LDA predicts that Ru2CoNiAl4 (P4/mmm) has a calculated band gap of 0.00 eV.